PBEsol on HSE06 geometries gives a nearest-neighbor Ca_{Ga}–Sn_{Ga} pair in gallium(III) nitride (GaN) (charge +1, spin 1/2, about C1 symmetry, nucleus: Ga with 4 N at 1.92 to 1.95 Å, 1.95 Å from the atom with the most spin) a ⁶⁹Ga quadrupole coupling constant of 12.9 MHz and a site spin magnetisation (Voronoi-cell integration) of -0.002 electrons. HSE06 hybrid DFT predicts that a nearest-neighbor In_{Ga}–Zn_{Ga} pair in β-gallia in C2/m, monoclinic (charge 0, spin 1/2, on the Ga site with 4 O at a mean 1.84 Å and the Ga site with 6 O at a mean 2.00 Å, about Cs symmetry, nucleus: Ga with 4 O at 1.83 to 1.87 Å, 4.44 Å from the atom with the most spin, mean of 2 alike) (remark: the sign means little, as η is near 1) has a ⁶⁹Ga quadrupole coupling constant of -15.1 MHz and a η_Q of 0.93. DD-PBE0 on HSE06 geometries gives a nearest-neighbor Li_{Zn}–F_{i} pair in indium gallium zinc oxide (InGaZnO4) in P2/m, monoclinic (Ga and Zn ordered in rows, charge +1, spin 3/2, about C1 symmetry, nucleus: Ga with 5 O at 1.85 to 2.07 Å, 4.31 Å from the atom with the most spin) a ⁶⁹Ga quadrupole coupling constant of 10.8 MHz and a site spin magnetisation (Voronoi-cell integration) of -0.013 electrons. HSE06 hybrid DFT predicts that a nearest-neighbor Ga_{Al}–V_{Al} pair in θ-aluminium oxide in C2/m, monoclinic (charge -2, spin 1/2, on the Al site with 4 O at a mean 1.77 Å and the Al site with 4 O at a mean 1.77 Å, about C1 symmetry, nucleus: Ga with 4 O at 1.82 to 1.88 Å, part of the defect, 6.04 Å from the atom with the most spin) has a ⁶⁹Ga quadrupole coupling constant of 20.6 MHz, a η_Q of 0.65 and a site spin magnetisation (Voronoi-cell integration) of 0.000 electrons. PBEsol on HSE06 geometries gives a nearest-neighbor Ga_{Zr}–Si_{Zr} pair in monoclinic zirconium oxide in P2_1/c, monoclinic (charge 0, spin 1/2, about C1 symmetry, nucleus: Ga with 6 O at 1.92 to 2.10 Å, part of the defect, 4.93 Å from the atom with the most spin) (remark: a lower, rearranged state exists) a ⁶⁹Ga quadrupole coupling constant of 20.0 MHz and a site spin magnetisation (Voronoi-cell integration) of 0.000 electrons.